At the PBE0-D3(BJ)//ωB97X-D3(BJ) level, the gas-phase dissociative ionization e⁻ + BH(OEt) → B(OEt) + H⁺ + 2 e⁻ (remark: not checked against measurements) shows a thermodynamic threshold energy at 0 K of 16.15 eV.
According to r2SCAN+rVV10, polar orthorhombic (Pca21) Hf0.5Zr0.5O2 with Ba on 6.25% of the cation sites and compensating vacancies on 3.12% of the O sites ((001) film, -2% biaxial strain, one Hf15Zr15Ba2O62 SQS) has an effective coordination number of O of 3.2 and a mean O bond length of 2.119 Å.
At the r2SCAN on r2SCAN+rVV10 geometries level, a surface Si atom (bonded to 4 Ni and Si, and to F of the adsorbate; 0.1 Å above the adsorbate-free surface's top heavy atom; one of 2 alike) beside reacted octafluorocyclobutane (split into C4F6 (with no bond to the surface) and 2 × F (on Si)) on bare (010) surface of NiSi (space group Pnma, b < a and b < c) (adsorption density 0.89 nm⁻²) (remark: the thin slab distorts; the surface is metastable, as it has a lower form; other products may be lower) shows an initial-state Bader charge of Si (no core hole) of 1.06 e and a final-state partial charge on Si from Bader analysis, including the charge of the core hole of 0.41 e.
At the B2GP-PLYP-D3(BJ)//ωB97X-D3(BJ) level, the gas-phase dissociation InMeF2 → InMeF + F (remark: not checked against measurements) shows a dissociation energy at 0 K of 4.72 eV.
According to r2SCAN + T-matrix and Boltzmann transport, W on Si's site in 4H-SiC (P63mc) (4H polytype, quasi-cubic (k) Si site, charge +2, no free-carrier scattering, 1e20 defects/cm³, averaged over directions) (remark: this method missed its lab check on dopants that give free carriers; the defect's scattering is probably a little low) has a lattice thermal conductivity at 300 K with defect scattering from force-constant changes only of 294 W/(m K).
According to LAK on r2SCAN geometries, a Ga atom (bonded to 4 O; 3.90 Å from the defect) at interstitial H (charge +1; as a hydroxyl; nearest metals In at 2.5 Å, In at 2.6 Å, Zn at 2.8 Å, In at 3.1 Å and Ga at 3.3 Å) in amorphous In-Ga-Zn oxide (In:Ga:Zn = 10:1:1) (remark: such values missed their lab check; a learned potential made the glass) has a ⁷¹Ga quadrupolar coupling constant C_Q of -19.1 MHz.
At the rev-vdW-DF2//r2SCAN+rVV10 level, the reaction O(surface) + 2 HCl(g) → 2 Cl(surface) + H2O(g) on surface of amorphous HfO2, initially clean, on which O atoms at an areal density of 5.0 nm⁻² have each been replaced with 2 Cl (surface area of 1.20 nm² per cell) (remark: not checked against measurements; a rebuilt layer, which a real surface needn't reach; one patch of a glass that a learned potential made) shows a mean differential reaction energy over the range from zero to this coverage of -1.24 eV and an average reaction energy from 2.5 per nm² to this coverage of -0.68 eV.
According to r2SCAN+rVV10, the reaction As-Se + H2O → As-OH + H-Se of one molecule with one As-Se bond in a-As2Se3 (in the pre-reactive complex for attack at As in 3-fold Se coordination, at a typical 2.43 Å bond to a leaving Se that links 2 As at an angle of 98°) (remark: a learned potential made the glass) has a Bader charge on As at the site of attack of 0.55 e, a Bader charge on the leaving Se atom of -0.43 e, an atoms-in-molecules (AIM) net charge of the molecule's oxygen of -1.26 e and a net Bader charge on the transferring H of 0.61 e.
At the r2SCAN meta-GGA level, a Zn atom (with a share of the trapped electrons; neighbours O at 1.98, 2.17 and 2.20 Å; nearest metal In at 2.58 Å; 1.57 Å from the defect) at an O vacancy holding one H (charge -1; as H on metal; the missing O was bonded to 1 In, 1 Ga and 1 Zn; nearest metals Zn at 1.6 Å, In at 2.0 Å, Ga at 2.5 Å, Zn at 3.1 Å and Zn at 3.5 Å) in amorphous InGaZnO4 generated with a cooling rate of 270 K/ps (remark: not checked against measurements; a learned potential made the glass; it may ionize in a larger cell; metals trap two of the electrons, and in HSE06 such forms are almost never as stable as charge +1; includes a lasting rearrangement of the glass; without the cell's charged background, about 0.2 eV higher per unit of positive charge; with the core hole its sign may differ) shows a ΔE_B(Zn 1s, initial state) with respect to the pristine-film Zn average of 0.67 eV and an initial-state Zn 1s core-level binding energy shift relative to the same atom in the defect-free structure of 0.59 eV.
According to harmonic transition-state theory on r2SCAN+rVV10//rev-vdW-DF2, the decomposition of surface-bound Al(CH3)2I to surface-bound Al(CH3)2 and iodine adatom on Mo(111) (remark: the same calculation in rev-vdW-DF2 missed its lab check on barriers) has a log10(k_f/s⁻¹) at 200 °C of 11.0, a log10(k_f/s⁻¹) at 300 °C of 11.2, a log10(k_f/s⁻¹) at 400 °C of 11.3, a common logarithm of the rate constant of the back reaction in s⁻¹ per site, at 300 °C and unit coverages of 6.1 and a log10 of the reactive sticking coefficient at 300 °C of 0.0.
According to DFT-LDA, Ca and Hf co-doped wurtzite GaN (8.33% and 8.33% of cation sites, respectively) ((0001) film, -2% epitaxial strain, one Ga40Ca4Hf4N48 SQS supercell, single-domain state) (remark: the same calculation in r2SCAN+rVV10 missed its lab check) has an effective piezoelectric coefficient d33,f of a clamped film along the film normal of 2.28 pm/V.
At the rev-vdW-DF2 level, the Ir_2 cluster on α-cristobalite SiO2(101) (4.9 NH2/nm²) (adsorption only, no surface reaction) (remark: the same calculation in r2SCAN+rVV10 missed its lab check; may include a change of the surface itself; rests on an intact structure that is metastable against reacting with the surface; the surface is metastable, as it has a lower form) shows an energy of the heaped or upright form less the flat-lying form of 0.29 eV.